{"formula": "CaHI2", "sg": "C2/m", "xc": "r²SCAN+rVV10", "hole DOS effective mass [m_e]": 4.9, "NV (300 K) [per cm³]": 2.7e+20, "energy separation between the two highest valence bands [eV]": 0.00}
{"formula": "MnIn2Cl2F2", "sg": "C2/m", "xc": "r²SCAN+U+rVV10", "hole DOS effective mass [m_e]": 2.5, "NV (300 K) [per cm³]": 9.7e+19, "VB1–VB2 splitting in the spin channel of the VBM [eV]": 0.34}
{"formula": "iridium diselenide", "sg": "P-1", "xc": "r²SCAN+rVV10", "hole DOS effective mass [m_e]": 2.0, "NV (300 K) [per cm³]": 6.9e+19, "energy separation between the two highest valence bands [eV]": 0.69}
{"formula": "MnHfSe3", "sg": "Ama2", "xc": "r²SCAN+rVV10", "hole DOS effective mass [m_e]": 1.7, "NV (300 K) [per cm³]": 5.7e+19, "VB1–VB2 splitting in the spin channel of the VBM [eV]": 0.14}
{"formula": "HgSb2S4", "sg": "C2/m", "xc": "r²SCAN+rVV10", "hole DOS effective mass [m_e]": 3.4, "NV (300 K) [per cm³]": 1.6e+20, "energy separation between the two highest valence bands [eV]": 0.07}
{"formula": "tin(II) metaphosphate", "sg": "P21/c", "xc": "r²SCAN+rVV10", "hole DOS effective mass [m_e]": 7.0, "NV (300 K) [per cm³]": 4.6e+20, "energy separation between the two highest valence bands [eV]": 0.00}
{"formula": "ScGaI4", "sg": "C2/m", "xc": "r²SCAN+rVV10", "hole DOS effective mass [m_e]": 0.51, "NV (300 K) [per cm³]": 9.1e+18, "energy separation between the two highest valence bands [eV]": 1.38}
{"formula": "InIrO4", "sg": "P21/c", "xc": "HSE06", "hole DOS effective mass [m_e]": 1.5, "NV (300 K) [per cm³]": 4.8e+19}
{"formula": "C8H5CuN2O2", "sg": "P21/c", "xc": "r²SCAN+rVV10", "hole DOS effective mass [m_e]": 16, "NV (300 K) [per cm³]": 1.6e+21, "energy separation between the two highest valence bands [eV]": 0.00}
{"formula": "AuAlS2", "sg": "Pccm", "xc": "r²SCAN+rVV10", "hole DOS effective mass [m_e]": 0.65, "NV (300 K) [per cm³]": 1.3e+19, "energy separation between the two highest valence bands [eV]": 2.10}
{"formula": "GeO", "sg": "Pbcm", "xc": "r²SCAN+rVV10", "hole DOS effective mass [m_e]": 3.0, "NV (300 K) [per cm³]": 1.3e+20, "energy separation between the two highest valence bands [eV]": 0.43}
{"formula": "CeTe2Br2", "sg": "C2/m", "xc": "r²SCAN+rVV10", "hole DOS effective mass [m_e]": 6.2, "NV (300 K) [per cm³]": 3.9e+20, "VB1–VB2 splitting in the spin channel of the VBM [eV]": 0.00}